interstitial Co atom in amorphous hydrogenated silicon carbonitride, a-SiCN:H, containing 21 at.% H, charge +1, mean over cells' lowest sites; r2SCAN meta-GGA (remark: the glass is a bond-switching model; the guest binds to a flaw of the glass in some cells); QTAIM charge of Co: 0.52 e; total magnetic moment: 1 μB
amorphous InGaZnO4 (cooled at 270 K/ps), O atom (neighbours Ga at 1.89 Å (which has 3 O), In at 2.06 Å (4 O), In at 2.21 Å (6 O); 2.41 Å from the defect) at an O vacancy holding one H (charge 0; as H on metal; the missing O was bonded to 2 In and 1 Ga; nearest metals Ga at 1.9 Å, In at 2.3 Å, Zn at 2.7 Å, In at 2.7 Å and In at 3.6 Å); LAK on r²SCAN geometries (remark: a learned potential made the glass; it may ionize in a larger cell; this form is never the stable one in HSE06); local s spin magnetization inside the PAW sphere: 0.008 electrons; l = 1 projected spin population in the atom's PAW augmentation sphere: 0.061 electrons
reaction Si3H8* → SiH3SiH2* + SiH3* on Ru/Si-terminated CsCl-type RuSi(110) precovered with 7.2 Cl per nm², 0.97 nm² cell; optB88-vdW//rev-vdW-DF2 (remark: the same calculation in rev-vdW-DF2 missed its lab check on clean surfaces' barriers; the surface itself rearranges; an adsorbate has partly split; the layer rearranges into a higher form than its reference, and a lower one may exist; only an estimate, as no saddle converged); reverse E$_{a}$ relative to isolated adsorbed products: 0.66 eV
a-In–Ga–Zn–O with cation ratio In:Ga:Zn = 3:2:1, Zn atom (bonded to 4 O; 3.70 Å from the defect) at an O vacancy holding two H (charge 0; as two H on metals; the missing O was bonded to 1 In, 1 Ga and 1 Zn; nearest metals Ga at 1.8 Å, Zn at 1.9 Å, In at 2.2 Å, Ga at 3.2 Å and Ga at 3.5 Å); r2SCAN meta-GGA (remark: not checked against measurements; a learned potential made the glass; with the core hole its sign may differ); initial-state contribution to the Zn 1s binding energy shift from the average over Zn atoms in the defect-free film: 0.29 eV; ΔE$_{B}$(Zn 1s, initial state) with respect to the same site in the defect-free cell: 0.07 eV
gaseous SiCl3(SH), name: trichloro(sulfanyl)silane; binary-encounter-Bethe (BEB) theory on G0W0 levels//ωB97X-D3(BJ) (remark: not checked against measurements); total electron ionization cross section at 12 eV: 0.202 Å²; total electron ionization cross section at 15 eV: 2.10 Å²; total electron ionization cross section at 20 eV: 6.29 Å²; total electron ionization cross section at 30 eV: 11.9 Å²; total electron ionization cross section at 50 eV: 16.0 Å²; total electron ionization cross section at 70 eV: 16.6 Å²
gas-phase ligand-exchange reaction TiH$_{3}$Br + AlH$_{3}$ → TiH$_{4}$ + AlH$_{2}$Br; collision-limit rate theory on ωB97M-V//ωB97X-D3(BJ) (remark: not checked against measurements; no saddle was found, and the real rate may be far lower; the pair may be trapped as a complex); decadic logarithm of an upper limit on the reaction rate constant in cm³ per molecule per second at 100 °C in the high-pressure limit: -15.7; decadic logarithm of an upper limit on the reaction rate constant in cm³ per molecule per second at 200 °C in the high-pressure limit: -14.4; decadic logarithm of an upper limit on the reaction rate constant in cm³ per molecule per second at 300 °C in the high-pressure limit: -13.5; decadic logarithm of an upper limit on the reaction rate constant in cm³ per molecule per second at 400 °C in the high-pressure limit: -12.8
amorphous oxide of In and Ga in the atomic ratio 1:5, O atom (bonded to 3 Ga; 2.95 Å from the defect) at an O vacancy (charge +2; the missing O was bonded to 1 In and 2 Ga; nearest metals Ga at 2.4 Å, Ga at 2.6 Å, In at 2.6 Å, In at 3.0 Å and Ga at 3.1 Å); r2SCAN meta-GGA (remark: such values missed their lab check; a learned potential made the glass; includes a lasting rearrangement of the glass); ¹⁷O quadrupolar coupling constant C_Q: 6.09 MHz; electric field gradient asymmetry parameter: 0.33
theta-Al$_{2}$O$_{3}$, aluminum-site vacancy complexed with a nitrogen substitutional on oxygen (V$_{\mathrm{Al}}$–N$_{\mathrm{O}}$), charge -3, spin 1/2, on the Al site with 4 O at a mean 1.77 Å and the O site with 3 Al at a mean 1.83 Å, about Cs symmetry, nucleus: O with 4 Al at 1.78 to 2.06 Å, 2.56 Å from the atom with the most spin; r²SCAN on HSE06 geometries (remark: in a test radical the isotropic part was over 25% off the all-electron value); Fermi contact hyperfine coupling a$_{iso}$ of ¹⁷O: -13.6 MHz; ¹⁷O anisotropic hfi parameter (A∥ − a)/2: -3.63 MHz
MgZnO2 (Pmc21) with Nb on 3.12% of the Zn sites (6.6×10²⁰ cm⁻³), ordered alloy, periodic array of neutral dopants, at the undoped r2SCAN lattice, no spin-orbit coupling; r2SCAN meta-GGA (remark: the same calculation in HSE06 missed its lab check); calculated host band gap change from the same number of free electrons alone (jellium countercharge, no dopant atoms): -0.014 eV; absorption-edge blueshift for the pristine host with as many added electrons and a uniform compensating background: 0.747 eV; optical effective mass for the same electron doping modelled by a uniform neutralising background instead of dopants: 0.438 m_0; unscreened plasma energy ħω_p of the undoped host at the same electron density in jellium: 1.44 eV
amorphous In-Ga-Zn oxide (In:Ga:Zn = 2:1:3), O atom (neighbours Ga at 1.85 Å (which has 4 O), Zn at 2.06 Å (3 O), In at 2.12 Å (5 O), Zn at 2.16 Å (4 O); 2.47 Å from the defect) at an O vacancy (charge 0; the missing O was bonded to 1 Ga and 2 Zn; nearest metals Ga at 1.4 Å, Zn at 1.5 Å, Zn at 2.1 Å, Zn at 3.1 Å and In at 3.5 Å); r2SCAN meta-GGA (remark: such values missed their lab check; a learned potential made the glass); ¹⁷O quadrupolar coupling constant C_Q: 3.63 MHz; electric field gradient asymmetry parameter: 0.46
N-substituted o-ZrO$_{2}$ (Pca2₁, polar) with N on 3.12% of anion sites and compensating vacancies on 1.56% of O sites, clamped to the polar phase's (001) plane at +2% biaxial strain, in its own lowest orientation, Zr32O61N2 cell; r2SCAN meta-GGA (remark: not checked against measurements); pseudocubic short-axis length: 5.020 Å; length of the middle pseudocubic axis: 5.176 Å; largest pseudocubic lattice parameter: 5.387 Å
GeO$_{2}$ on (001) germanium, Ge atom (bonded to 4 O at 1.65 to 1.81 Å; 1.7 Å from the defect's centre; 4.2 Å into the amorphous GeO2 from the interface) at an O dangling bond (backed by one Ge) (charge -1; 5.1 Å into the amorphous GeO2 from the interface) in a stack; HSE06 hybrid DFT (remark: one small model of the interface); IAO partial charge on Ge in the ground state: 1.57 e